monoclinic MnBO3 (space group C2/c, No. 15) by r2SCAN+U shifted to the HSE06 gap -> calculated onset above band gap 0.16 eV, onset of direct absorption at 10 per μm 3.11 eV, direct absorption at 589 nm 0.00 per μm, efficiency of an ideal solar cell 0.5 μm thick by direct absorption 17.5 %